Relaxed structures from a DFT study of these cases:
- bis(ethylcyclopentadienyl)ruthenium adsorbed on a full inhibitor layer of aniline (bound by aniline → C6H6N* + H*; 1.7 per nm²) on bare amorphous HfO2
- the reaction [C6H5N]H* + Ru(EtCp)2 → [C6H5N]Ru(EtCp)* + EtCpH (Ru(EtCp)2 = bis(ethylcyclopentadienyl)ruthenium) at a full inhibitor layer of aniline (bound by aniline → C6H6N* + H*; 1.7 per nm²) on bare amorphous HfO2
- bis(ethylcyclopentadienyl)ruthenium adsorbed on a full inhibitor layer of aniline (bound by aniline → C6H6N* + H*; 1.7 per nm²), less one molecule per cell, on bare amorphous HfO2
- the reaction Ru(EtCp)2 → Ru(EtCp)* + EtCp* (Ru(EtCp)2 = bis(ethylcyclopentadienyl)ruthenium) at a full inhibitor layer of aniline (bound by aniline → C6H6N* + H*; 1.7 per nm²), less one molecule per cell, on bare amorphous HfO2
- the reaction [C6H5N]H* + Ru(EtCp)2 → [C6H5N]Ru(EtCp)* + EtCpH (Ru(EtCp)2 = bis(ethylcyclopentadienyl)ruthenium) at a full inhibitor layer of aniline (bound by aniline → C6H6N* + H*; 1.7 per nm²), less one molecule per cell, on bare amorphous HfO2

They can include metastable forms and reference structures, such as a clean host or a free molecule. Learned potentials proposed many of the starting structures, and made any amorphous part.

A slab (C26H38Hf28N2O59Ru), relaxed in r2SCAN+rVV10 with the first 49 atoms held:
154
Lattice="11.0452 0 0 -0.3012 10.8186 0 0 0 30" pbc="T T F"
H 3.936 6.808 6
O 4.147 7.473 6.655
H 0.503 1.544 7.021
H 2.618 3.776 7.005
O 1.034 0.885 7.479
O 1.971 3.436 7.627
H 6.892 8.544 7.691
O 1.544 9.102 7.87
O 9.528 8.735 8.066
Hf 3.057 7.979 8.209
H 4.377 10.627 8.22
O 2.018 6.307 8.3
O 4.565 9.685 8.312
O 6.901 8.257 8.61
Hf -0.088 9.996 8.559
O 10.165 4.413 8.75
Hf 2.333 1.742 8.914
O 4.261 1.958 8.916
Hf 1.026 4.792 8.981
H 6.879 6.044 8.958
O 9.872 0.572 9.287
O 6.962 5.309 9.578
O 7.571 2.533 9.751
Hf 8.725 8.243 9.782
O 1.72 0.124 9.932
Hf 5.617 9.168 10.042
O 1.548 3.061 10.13
Hf 8.717 4.309 10.109
O 3.958 7.954 10.117
Hf 5.618 2.347 10.356
O 9.403 6.454 10.389
O 10.53 9.066 10.431
O 5.564 0.263 10.567
Hf 8.797 1.012 10.78
O 7.66 9.826 10.836
O 0.983 5.385 10.872
O 5.046 4.194 10.951
O 6.887 7.56 10.973
O 9.74 2.813 11.216
Hf 6.206 5.764 11.69
O 1.466 8.172 11.661
Hf 0.733 10.249 11.7
Hf -0.152 6.857 11.828
Hf 0.517 3.438 11.92
O 7.726 4.499 11.956
O 4.279 2.079 12.061
O 6.846 1.814 12.203
Hf 3.387 7.977 12.179
O 5.192 9.052 12.168
O 9.94 0.186 12.279
O 4.17 6.129 12.333
O 0.986 1.493 12.365
O 2.805 10.189 12.545
Hf 5.141 0.293 12.645
O 10.304 5.043 12.598
Hf 3.985 3.95 12.756
O 9.397 8.09 12.816
Hf 7.376 8.71 12.758
O 2.031 4.11 13.165
O 6.774 6.877 13.44
Hf 7.473 3.127 13.609
O 6.673 10.452 13.584
O 5.752 4.397 13.654
O 0.458 9.919 13.705
O 0.447 6.871 13.917
Hf 10.743 1.042 14.007
O -0.068 3.125 14.205
O 3.077 8.131 14.248
O 8.759 1.669 14.381
O 4.435 0.212 14.533
O 3.786 2.872 14.632
Hf 10.377 5.16 14.581
O 8.378 4.731 14.693
Hf 10.259 8.544 14.761
Hf 2.265 10.079 14.751
O 7.92 8.678 14.933
O 1.541 1.195 15.074
Hf 1.885 3.231 15.093
O 6.327 2.442 15.164
Hf 7.575 6.553 15.253
Hf 7.67 10.796 15.26
O 3.497 5.324 15.382
O 9.683 10.438 15.399
Hf 2.096 6.798 15.473
O 9.582 6.787 15.671
Hf 5.106 4.208 15.759
O 0.956 5.023 15.753
O 1.011 8.649 15.79
Hf 5.022 1.187 16.198
O 6.283 5.685 16.382
O 6.625 0.147 16.68
O 3.095 10.677 16.711
O 4.642 2.881 17.186
N 1.706 2.98 17.451
N 2.72 7.18 17.455
H 2.803 10.265 17.539
H 3.72 7.041 17.576
H 8.621 8.627 17.616
H 5.92 8.773 17.598
H 0.527 0.596 17.698
C 10.893 1.433 17.827
H 2.315 2.229 17.765
C 0.323 2.738 17.766
H 2.045 3.847 17.86
C 10.49 3.813 17.927
H 10.873 4.826 17.903
C 9.536 1.209 18.039
H 9.171 0.19 18.131
C 9.132 3.576 18.096
H 0.176 7.374 18.062
C 8.649 2.273 18.151
H 8.451 4.415 18.187
C 7.943 8.006 18.183
C 6.509 8.084 18.186
H 7.591 2.086 18.279
C 2.194 8.022 18.415
C 0.803 8.051 18.635
H 6.237 3.87 19.135
C 8.328 6.979 19.104
C 6.032 7.099 19.104
H 4.06 8.912 19.063
C 2.981 8.903 19.187
H 9.338 6.669 19.33
H 4.997 6.889 19.332
C 0.229 8.924 19.542
C 7.147 6.407 19.67
H 10.199 8.912 19.686
H 6.801 0.558 20.048
C 2.394 9.783 20.094
C 6.074 4.184 20.167
H 5.055 4.574 20.222
Ru 7.245 8.558 20.171
C 1.018 9.81 20.276
H 9.377 0.004 20.6
C 7.091 5.236 20.608
H 8.089 4.792 20.666
H 3.026 10.466 20.654
C 6.853 10.625 20.738
H 6.126 3.301 20.808
C 8.218 10.325 21.026
H 0.568 10.498 20.982
H 4.961 9.727 21.529
C 6.039 9.754 21.524
H 6.847 5.568 21.62
H 5 6.903 22.038
C 8.243 9.265 21.982
C 6.894 8.905 22.299
H 9.129 8.81 22.4
C 5.068 7.321 23.044
H 4.304 8.095 23.13
H 7.199 7.076 23.322
C 6.461 7.884 23.303
H 4.825 6.537 23.762
H 6.489 8.337 24.301

A slab (C26H38Hf28N2O59Ru), relaxed in r2SCAN+rVV10 with the first 49 atoms held:
154
Lattice="11.0452 0 0 -0.3012 10.8186 0 0 0 30" pbc="T T F"
H 3.936 6.808 6
O 4.147 7.473 6.655
H 0.503 1.544 7.021
H 2.618 3.776 7.005
O 1.034 0.885 7.479
O 1.971 3.436 7.627
H 6.892 8.544 7.691
O 1.544 9.102 7.87
O 9.528 8.735 8.066
Hf 3.057 7.979 8.209
H 4.377 10.627 8.22
O 2.018 6.307 8.3
O 4.565 9.685 8.312
O 6.901 8.257 8.61
Hf -0.088 9.996 8.559
O 10.165 4.413 8.75
Hf 2.333 1.742 8.914
O 4.261 1.958 8.916
Hf 1.026 4.792 8.981
H 6.879 6.044 8.958
O 9.872 0.572 9.287
O 6.962 5.309 9.578
O 7.571 2.533 9.751
Hf 8.725 8.243 9.782
O 1.72 0.124 9.932
Hf 5.617 9.168 10.042
O 1.548 3.061 10.13
Hf 8.717 4.309 10.109
O 3.958 7.954 10.117
Hf 5.618 2.347 10.356
O 9.403 6.454 10.389
O 10.53 9.066 10.431
O 5.564 0.263 10.567
Hf 8.797 1.012 10.78
O 7.66 9.826 10.836
O 0.983 5.385 10.872
O 5.046 4.194 10.951
O 6.887 7.56 10.973
O 9.74 2.813 11.216
Hf 6.206 5.764 11.69
O 1.466 8.172 11.661
Hf 0.733 10.249 11.7
Hf -0.152 6.857 11.828
Hf 0.517 3.438 11.92
O 7.726 4.499 11.956
O 4.279 2.079 12.061
O 6.846 1.814 12.203
Hf 3.387 7.977 12.179
O 5.192 9.052 12.168
O 9.948 0.187 12.278
O 4.17 6.13 12.335
O 0.991 1.494 12.366
O 2.808 10.192 12.548
Hf 5.141 0.294 12.647
O 10.301 5.042 12.597
Hf 3.988 3.948 12.756
O 9.394 8.096 12.812
Hf 7.375 8.714 12.755
O 2.035 4.113 13.157
O 6.77 6.881 13.434
Hf 7.475 3.123 13.609
O 6.674 10.454 13.583
O 5.754 4.403 13.655
O 0.464 9.916 13.711
O 0.437 6.879 13.914
Hf 10.755 1.046 14.01
O -0.059 3.128 14.208
O 3.068 8.132 14.248
O 8.766 1.67 14.372
O 4.44 0.213 14.537
O 3.797 2.864 14.622
Hf 10.366 5.159 14.58
O 8.362 4.726 14.698
Hf 10.246 8.538 14.758
Hf 2.273 10.089 14.75
O 7.923 8.679 14.933
O 1.554 1.203 15.078
Hf 1.902 3.26 15.092
O 6.329 2.438 15.163
Hf 7.562 6.552 15.244
Hf 7.675 10.8 15.259
O 3.458 5.27 15.397
O 9.689 10.442 15.4
Hf 2.084 6.813 15.483
O 9.565 6.781 15.649
O 0.949 5.039 15.739
Hf 5.111 4.206 15.754
O 1.006 8.638 15.813
Hf 5.028 1.18 16.209
O 6.247 5.73 16.387
O 6.635 0.148 16.681
O 3.107 10.664 16.719
O 4.648 2.886 17.183
N 2.779 7.087 17.449
N 1.679 3.006 17.453
H 2.794 10.245 17.535
H 0.33 0.713 17.597
H 3.559 6.446 17.57
H 9.468 9.087 17.59
C 10.752 1.59 17.743
C 0.277 2.858 17.74
H 2.226 2.206 17.761
H 6.786 8.623 17.793
C 9.376 1.456 17.907
H 2.072 3.838 17.885
C 10.519 3.988 17.922
H 1.013 9.052 17.926
H 8.941 0.464 17.987
C 8.564 2.577 18.027
C 9.143 3.843 18.036
H -0.078 4.973 17.951
H 7.49 2.467 18.123
H 8.523 4.726 18.145
C 8.982 8.375 18.245
C 7.573 8.115 18.335
C 2.642 7.829 18.606
C 1.69 8.859 18.748
C 9.651 7.531 19.183
C 7.389 7.121 19.35
H 10.716 7.506 19.351
H 4.193 6.761 19.644
H 6.44 6.709 19.658
C 3.465 7.564 19.719
C 8.67 6.754 19.88
C 1.587 9.58 19.934
H 7.343 0.686 20.031
H 0.826 10.35 20.011
Ru 8.304 8.882 20.242
H 10.006 0.629 20.45
H 8.797 4.726 20.518
C 7.863 0.053 20.734
H 0.058 5.607 20.778
C 8.94 5.729 20.939
C 3.352 8.286 20.895
C 9.274 0.017 20.953
C 2.416 9.31 21.017
C 10.341 5.824 21.53
C 6.957 9.916 21.606
H 8.191 5.828 21.73
H 4 8.038 21.728
H 5.899 9.707 21.663
H 10.538 6.828 21.914
H 2.329 9.874 21.937
C 9.234 9.852 21.954
H 10.469 5.111 22.345
H 10.208 9.579 22.335
H 6.329 7.071 22.406
C 7.988 9.278 22.37
C 6.477 7.524 23.389
H 8.637 7.543 23.401
C 7.81 8.258 23.45
H 5.645 8.208 23.569
H 6.427 6.737 24.142
H 7.902 8.756 24.423

A slab (C26H38Hf28N2O59Ru), relaxed in r2SCAN+rVV10 with the first 49 atoms held:
154
Lattice="11.0452 0 0 -0.3012 10.8186 0 0 0 30" pbc="T T F"
H 3.936 6.808 6
O 4.147 7.473 6.655
H 0.503 1.544 7.021
H 2.618 3.776 7.005
O 1.034 0.885 7.479
O 1.971 3.436 7.627
H 6.892 8.544 7.691
O 1.544 9.102 7.87
O 9.528 8.735 8.066
Hf 3.057 7.979 8.209
H 4.377 10.627 8.22
O 2.018 6.307 8.3
O 4.565 9.685 8.312
O 6.901 8.257 8.61
Hf -0.088 9.996 8.559
O 10.165 4.413 8.75
Hf 2.333 1.742 8.914
O 4.261 1.958 8.916
Hf 1.026 4.792 8.981
H 6.879 6.044 8.958
O 9.872 0.572 9.287
O 6.962 5.309 9.578
O 7.571 2.533 9.751
Hf 8.725 8.243 9.782
O 1.72 0.124 9.932
Hf 5.617 9.168 10.042
O 1.548 3.061 10.13
Hf 8.717 4.309 10.109
O 3.958 7.954 10.117
Hf 5.618 2.347 10.356
O 9.403 6.454 10.389
O 10.53 9.066 10.431
O 5.564 0.263 10.567
Hf 8.797 1.012 10.78
O 7.66 9.826 10.836
O 0.983 5.385 10.872
O 5.046 4.194 10.951
O 6.887 7.56 10.973
O 9.74 2.813 11.216
Hf 6.206 5.764 11.69
O 1.466 8.172 11.661
Hf 0.733 10.249 11.7
Hf -0.152 6.857 11.828
Hf 0.517 3.438 11.92
O 7.726 4.499 11.956
O 4.279 2.079 12.061
O 6.846 1.814 12.203
Hf 3.387 7.977 12.179
O 5.192 9.052 12.168
O 9.937 0.181 12.278
O 4.166 6.126 12.333
O 0.981 1.492 12.362
O 2.808 10.196 12.545
O 10.313 5.043 12.609
Hf 5.131 0.29 12.651
Hf 3.993 3.951 12.767
O 9.393 8.083 12.825
Hf 7.377 8.717 12.752
O 2.038 4.096 13.169
O 6.761 6.885 13.42
Hf 7.484 3.117 13.604
O 6.67 10.449 13.589
O 5.768 4.407 13.659
O 0.459 9.916 13.702
O 0.45 6.868 13.925
Hf 10.74 1.036 14.004
O -0.065 3.119 14.215
O 3.086 8.147 14.239
O 8.759 1.656 14.378
O 4.435 0.224 14.547
Hf 10.398 5.155 14.594
O 3.8 2.887 14.659
O 8.394 4.719 14.684
Hf 10.268 8.541 14.774
Hf 2.265 10.084 14.76
O 7.914 8.663 14.949
O 1.545 1.183 15.063
Hf 1.89 3.219 15.104
O 6.336 2.45 15.157
Hf 7.588 6.537 15.204
Hf 7.669 10.784 15.267
O 3.545 5.357 15.365
O 9.683 10.432 15.396
Hf 2.123 6.801 15.458
O 9.58 6.781 15.684
Hf 5.141 4.238 15.762
O 0.988 5.008 15.756
O 1.015 8.659 15.784
Hf 5.039 1.207 16.209
O 6.306 5.753 16.403
O 6.633 0.161 16.689
O 3.08 10.712 16.751
O 4.699 2.916 17.189
N 1.75 2.785 17.434
N 2.734 7.228 17.398
H 2.201 1.877 17.54
H 2.861 10.21 17.549
H 0.343 0.531 17.622
H 3.717 7.037 17.572
C 10.795 1.426 17.783
C 0.355 2.677 17.767
H 0.14 7.41 17.93
H 8.955 0.355 18.042
C 9.423 1.333 17.989
H 2.248 3.434 18.043
C 10.645 3.828 18
H 0.087 4.795 18.019
C 8.652 2.477 18.153
C 9.272 3.723 18.177
H 7.579 2.397 18.27
H 8.68 4.617 18.333
C 2.169 7.912 18.457
H 3.514 5.009 18.586
C 0.774 7.934 18.638
H 6.041 7.034 18.899
H 6.142 4.543 19.046
H 3.57 1.432 19.06
H 7.672 6.53 19.346
H 4.04 8.543 19.31
C 2.959 8.574 19.413
C 3.52 5.125 19.659
C 6.633 6.554 19.682
C 0.207 8.585 19.722
H 5.483 10.346 19.687
H 6.172 1.99 19.768
H 10.173 8.574 19.841
C 6.107 5.142 19.962
C 3.45 1.571 20.124
H 1.349 5.366 20.181
H 7.114 10.692 20.258
H 1.229 1.686 20.421
C 4.701 5.172 20.465
C 2.38 5.316 20.499
C 2.384 9.211 20.504
C 6.055 10.791 20.503
H 6.581 7.175 20.579
C 5.977 1.442 20.694
H 6.75 4.644 20.695
C 1.003 9.227 20.667
C 2.223 1.713 20.841
C 4.539 1.625 21.049
Ru 3.436 3.504 21.094
H 3.02 9.708 21.227
H 5.857 10.212 21.408
H 6.605 1.897 21.466
H 0.559 9.729 21.518
C 4.274 5.388 21.815
C 2.849 5.477 21.835
C 2.548 1.856 22.224
C 3.971 1.8 22.352
H 4.928 5.477 22.67
H 2.235 5.652 22.705
H 1.842 1.984 23.03
H 4.528 1.875 23.274

A slab (C26H38Hf28N2O59Ru), relaxed in r2SCAN+rVV10 with the first 49 atoms held:
154
Lattice="11.0452 0 0 -0.3012 10.8186 0 0 0 30" pbc="T T F"
H 3.936 6.808 6
O 4.147 7.473 6.655
H 0.503 1.544 7.021
H 2.618 3.776 7.005
O 1.034 0.885 7.479
O 1.971 3.436 7.627
H 6.892 8.544 7.691
O 1.544 9.102 7.87
O 9.528 8.735 8.066
Hf 3.057 7.979 8.209
H 4.377 10.627 8.22
O 2.018 6.307 8.3
O 4.565 9.685 8.312
O 6.901 8.257 8.61
Hf -0.088 9.996 8.559
O 10.165 4.413 8.75
Hf 2.333 1.742 8.914
O 4.261 1.958 8.916
Hf 1.026 4.792 8.981
H 6.879 6.044 8.958
O 9.872 0.572 9.287
O 6.962 5.309 9.578
O 7.571 2.533 9.751
Hf 8.725 8.243 9.782
O 1.72 0.124 9.932
Hf 5.617 9.168 10.042
O 1.548 3.061 10.13
Hf 8.717 4.309 10.109
O 3.958 7.954 10.117
Hf 5.618 2.347 10.356
O 9.403 6.454 10.389
O 10.53 9.066 10.431
O 5.564 0.263 10.567
Hf 8.797 1.012 10.78
O 7.66 9.826 10.836
O 0.983 5.385 10.872
O 5.046 4.194 10.951
O 6.887 7.56 10.973
O 9.74 2.813 11.216
Hf 6.206 5.764 11.69
O 1.466 8.172 11.661
Hf 0.733 10.249 11.7
Hf -0.152 6.857 11.828
Hf 0.517 3.438 11.92
O 7.726 4.499 11.956
O 4.279 2.079 12.061
O 6.846 1.814 12.203
Hf 3.387 7.977 12.179
O 5.192 9.052 12.168
O 9.927 0.175 12.278
O 4.166 6.126 12.326
O 0.975 1.485 12.355
O 2.809 10.191 12.535
Hf 5.139 0.288 12.642
O 10.32 5.046 12.605
Hf 7.384 8.71 12.747
Hf 3.998 3.957 12.764
O 9.393 8.074 12.831
O 2.044 4.085 13.161
O 6.758 6.887 13.418
Hf 7.481 3.129 13.61
O 6.676 10.442 13.576
O 5.767 4.422 13.66
O 0.454 9.904 13.693
O 0.46 6.876 13.939
Hf 10.725 1.028 13.994
O -0.073 3.116 14.189
O 3.082 8.16 14.267
O 8.746 1.656 14.384
O 4.429 0.254 14.529
Hf 10.432 5.168 14.586
O 3.799 2.913 14.675
O 8.424 4.723 14.654
Hf 2.273 10.061 14.731
Hf 10.292 8.536 14.788
O 1.525 1.172 15.038
O 7.922 8.656 14.955
Hf 1.871 3.178 15.07
O 6.334 2.509 15.19
Hf 7.614 6.531 15.189
Hf 7.672 10.769 15.251
O 3.606 5.443 15.383
O 9.689 10.434 15.397
Hf 2.161 6.803 15.602
O 1.032 4.989 15.746
O 9.595 6.77 15.696
Hf 5.144 4.282 15.783
O 1.02 8.689 15.809
Hf 5.01 1.252 16.178
O 6.388 5.725 16.427
O 6.603 0.18 16.619
O 3.054 10.732 16.705
O 4.635 2.951 17.193
N 1.484 2.732 17.362
H 2.729 10.279 17.492
H 1.978 1.866 17.57
H 10.779 4.725 17.588
N 2.485 7.16 17.601
H 4.701 8.975 17.618
C 0.082 2.608 17.66
C 10.328 3.752 17.726
H 0.136 0.462 17.803
H 10.83 6.947 17.801
C 10.565 1.353 17.857
H 1.903 3.478 17.905
C 8.967 3.637 17.965
H 8.347 4.526 17.996
H 6.383 8.829 18.022
C 9.201 1.25 18.112
C 8.397 2.385 18.152
H 8.766 0.272 18.293
H 7.332 2.306 18.324
C 1.659 7.836 18.441
C 0.233 7.638 18.507
C 5.375 8.755 18.454
H 5.664 6.537 18.617
H 3.493 3.942 18.692
H 4.68 0.671 18.827
H 6.418 0.687 18.941
C 5.179 7.391 19.073
H 3.198 9.188 19.191
H 0.899 4.825 19.297
H 9.416 8.201 19.362
C 10.493 8.349 19.371
C 2.209 8.793 19.362
C 5.52 0.38 19.481
C 3.128 4.499 19.547
Ru 3.154 6.651 19.633
C 5.238 9.716 19.616
C 1.8 4.948 19.878
C 0.014 9.269 20.287
C 1.37 9.481 20.272
C 5.051 7.584 20.468
H 5.389 2.228 20.584
H 5.044 4.746 20.646
C 3.978 4.92 20.602
C 5.399 1.155 20.782
C 5.073 9.012 20.753
H 1.815 10.22 20.931
H 10.421 9.817 20.97
C 1.836 5.606 21.147
H -0.003 6.655 21.176
H 5.375 6.879 21.221
H 4.477 0.906 21.313
H 6.238 0.937 21.447
C 3.185 5.602 21.585
H 4.937 9.432 21.742
C 0.661 6.155 21.885
H 0.091 5.306 22.284
H 3.549 6.04 22.502
H 1.637 7.929 22.64
C 1.028 7.105 23.017
H 0.13 7.527 23.469
H 1.588 6.594 23.803

A slab (C19H28Hf28N2O59Ru), relaxed in r2SCAN+rVV10 with the first 49 atoms held:
137
Lattice="11.0452 0 0 -0.3012 10.8186 0 0 0 30" pbc="T T F"
H 3.936 6.808 6
O 4.147 7.473 6.655
H 0.503 1.544 7.021
H 2.618 3.776 7.005
O 1.034 0.885 7.479
O 1.971 3.436 7.627
H 6.892 8.544 7.691
O 1.544 9.102 7.87
O 9.528 8.735 8.066
Hf 3.057 7.979 8.209
H 4.377 10.627 8.22
O 2.018 6.307 8.3
O 4.565 9.685 8.312
O 6.901 8.257 8.61
Hf -0.088 9.996 8.559
O 10.165 4.413 8.75
Hf 2.333 1.742 8.914
O 4.261 1.958 8.916
Hf 1.026 4.792 8.981
H 6.879 6.044 8.958
O 9.872 0.572 9.287
O 6.962 5.309 9.578
O 7.571 2.533 9.751
Hf 8.725 8.243 9.782
O 1.72 0.124 9.932
Hf 5.617 9.168 10.042
O 1.548 3.061 10.13
Hf 8.717 4.309 10.109
O 3.958 7.954 10.117
Hf 5.618 2.347 10.356
O 9.403 6.454 10.389
O 10.53 9.066 10.431
O 5.564 0.263 10.567
Hf 8.797 1.012 10.78
O 7.66 9.826 10.836
O 0.983 5.385 10.872
O 5.046 4.194 10.951
O 6.887 7.56 10.973
O 9.74 2.813 11.216
Hf 6.206 5.764 11.69
O 1.466 8.172 11.661
Hf 0.733 10.249 11.7
Hf -0.152 6.857 11.828
Hf 0.517 3.438 11.92
O 7.726 4.499 11.956
O 4.279 2.079 12.061
O 6.846 1.814 12.203
Hf 3.387 7.977 12.179
O 5.192 9.052 12.168
O 9.933 0.182 12.28
O 4.169 6.128 12.332
O 0.983 1.489 12.361
O 2.807 10.191 12.543
Hf 5.142 0.291 12.645
O 10.309 5.047 12.597
Hf 7.382 8.715 12.75
Hf 3.997 3.951 12.767
O 9.396 8.083 12.828
O 2.043 4.095 13.159
O 6.761 6.887 13.419
Hf 7.479 3.12 13.609
O 6.678 10.448 13.582
O 5.764 4.415 13.667
O 0.455 9.919 13.701
O 0.45 6.873 13.933
Hf 10.738 1.039 14.005
O -0.073 3.121 14.189
O 3.074 8.14 14.258
O 8.754 1.657 14.384
O 4.449 0.215 14.534
Hf 10.388 5.159 14.579
O 3.806 2.877 14.653
O 8.392 4.718 14.679
Hf 2.274 10.069 14.74
Hf 10.274 8.545 14.779
O 7.919 8.663 14.949
O 1.533 1.195 15.073
Hf 1.891 3.214 15.082
O 6.336 2.47 15.171
Hf 7.587 6.535 15.202
Hf 7.675 10.776 15.264
O 3.513 5.331 15.376
O 9.688 10.439 15.412
Hf 2.096 6.774 15.508
O 0.966 4.996 15.73
O 9.577 6.782 15.685
Hf 5.121 4.245 15.778
O 1.019 8.676 15.79
Hf 5.042 1.206 16.188
O 6.327 5.729 16.407
O 6.646 0.172 16.686
O 3.097 10.703 16.704
O 4.674 2.895 17.189
N 1.773 3.049 17.442
N 2.383 7.055 17.539
H 2.734 10.335 17.519
H 0.454 0.727 17.587
C 10.882 1.594 17.8
H 2.365 2.289 17.766
C 0.392 2.869 17.798
H 2.148 3.925 17.812
H 9.096 0.446 18.083
C 9.522 1.443 18.052
C 10.64 3.984 18.064
H 0.048 4.969 18.082
H 10.791 7.498 18.098
C 8.711 2.549 18.273
C 9.279 3.82 18.287
H 7.647 2.422 18.438
C 1.83 7.997 18.368
H 8.66 4.69 18.474
C 0.439 8.116 18.66
H 3.762 8.912 18.769
H 3.999 3.771 19.033
H 6.014 5.515 18.971
C 2.732 8.817 19.128
Ru 3.401 6.653 19.248
C -0.006 9.001 19.608
C 4.081 4.64 19.668
C 5.181 5.543 19.659
H 9.975 9.089 19.8
C 2.245 9.69 20.126
H 1.552 3.776 20.203
C 0.894 9.79 20.357
H 0.538 6.061 20.601
C 3.15 5.088 20.67
C 4.977 6.515 20.7
H 2.946 10.304 20.681
H 5.637 7.334 20.942
C 1.869 4.41 21.037
H 0.515 10.476 21.105
C 3.735 6.225 21.328
C 0.739 5.361 21.415
H 10.869 4.806 21.628
H 2.07 3.728 21.874
H 3.275 6.803 22.115
H 0.989 5.947 22.301

A slab (C20H31Hf28NO59Ru), relaxed in r2SCAN+rVV10 with the first 49 atoms held:
140
Lattice="11.0452 0 0 -0.3012 10.8186 0 0 0 30" pbc="T T F"
H 3.936 6.808 6
O 4.147 7.473 6.655
H 0.503 1.544 7.021
H 2.618 3.776 7.005
O 1.034 0.885 7.479
O 1.971 3.436 7.627
H 6.892 8.544 7.691
O 1.544 9.102 7.87
O 9.528 8.735 8.066
Hf 3.057 7.979 8.209
H 4.377 10.627 8.22
O 2.018 6.307 8.3
O 4.565 9.685 8.312
O 6.901 8.257 8.61
Hf -0.088 9.996 8.559
O 10.165 4.413 8.75
Hf 2.333 1.742 8.914
O 4.261 1.958 8.916
Hf 1.026 4.792 8.981
H 6.879 6.044 8.958
O 9.872 0.572 9.287
O 6.962 5.309 9.578
O 7.571 2.533 9.751
Hf 8.725 8.243 9.782
O 1.72 0.124 9.932
Hf 5.617 9.168 10.042
O 1.548 3.061 10.13
Hf 8.717 4.309 10.109
O 3.958 7.954 10.117
Hf 5.618 2.347 10.356
O 9.403 6.454 10.389
O 10.53 9.066 10.431
O 5.564 0.263 10.567
Hf 8.797 1.012 10.78
O 7.66 9.826 10.836
O 0.983 5.385 10.872
O 5.046 4.194 10.951
O 6.887 7.56 10.973
O 9.74 2.813 11.216
Hf 6.206 5.764 11.69
O 1.466 8.172 11.661
Hf 0.733 10.249 11.7
Hf -0.152 6.857 11.828
Hf 0.517 3.438 11.92
O 7.726 4.499 11.956
O 4.279 2.079 12.061
O 6.846 1.814 12.203
Hf 3.387 7.977 12.179
O 5.192 9.052 12.168
O 9.912 0.16 12.287
O 0.958 1.476 12.345
O 4.154 6.128 12.331
O 10.302 5.048 12.588
O 2.808 10.202 12.554
Hf 5.146 0.294 12.653
Hf 7.386 8.719 12.745
Hf 3.97 3.95 12.765
O 9.405 8.066 12.85
O 2.029 4.104 13.161
O 6.766 6.897 13.415
Hf 7.463 3.123 13.611
O 6.674 10.438 13.588
O 5.747 4.447 13.661
O 0.452 9.876 13.701
O 0.496 6.858 13.917
Hf 10.717 1.024 13.993
O 10.955 3.101 14.209
O 3.054 8.134 14.246
O 8.736 1.652 14.398
O 4.455 0.251 14.544
Hf 10.391 5.131 14.56
O 3.776 2.991 14.723
O 8.398 4.704 14.691
Hf 2.285 10.114 14.743
Hf 10.264 8.562 14.79
O 1.516 1.127 15.006
O 7.934 8.666 14.954
O 6.307 2.479 15.124
Hf 1.852 3.145 15.201
Hf 7.617 6.546 15.19
Hf 7.659 10.775 15.273
Hf 2.01 6.811 15.424
O 9.683 10.44 15.419
O 3.579 5.563 15.559
O 0.96 5.011 15.717
O 9.609 6.776 15.651
Hf 5.131 4.338 15.786
O 1.054 8.637 15.833
Hf 5.035 1.289 16.219
O 6.37 5.79 16.419
O 6.631 0.217 16.68
O 3.08 10.761 16.699
H 10.451 2.723 16.799
H 4.459 8.287 17.115
O 4.845 3 17.225
N 2.022 2.859 17.287
H 2.714 0.059 17.386
C 10.775 2.191 17.691
H 2.935 2.935 17.727
H 2.428 5.598 17.715
C 2.04 6.576 17.979
H 8.792 1.518 18.135
C 1.091 2.232 18.07
H -0.169 6.167 18.13
C 4.298 7.927 18.143
H 4.804 6.96 18.195
C 0.654 6.842 18.307
C 9.833 1.514 18.448
C 2.83 7.736 18.368
C 0.586 8.156 18.845
C 1.906 8.693 18.89
H 6.01 8.993 18.925
H 4.52 9.918 18.978
H 4.308 4.854 19.14
C 4.938 8.917 19.106
H 10.738 8.673 19.162
C 1.437 1.575 19.272
H 2.16 9.671 19.268
C 10.198 0.857 19.621
H 2.473 1.61 19.603
H 5.844 4.31 19.81
C 0.484 0.904 20.026
C 4.795 4.491 20.046
Ru 1.836 6.882 20.118
H 4.771 8.61 20.141
H 9.457 0.338 20.215
H 4.344 3.528 20.29
H 2.038 4.067 20.807
H 0.788 0.409 20.942
H 5.202 6.402 20.959
C 4.64 5.491 21.183
C 2.057 5.046 21.264
C 3.219 5.862 21.471
H -0.106 5.401 21.705
C 0.913 5.753 21.738
H 5.085 5.078 22.097
C 2.771 7.081 22.074
C 1.352 7.018 22.234
H 3.404 7.908 22.358
H 0.725 7.788 22.656
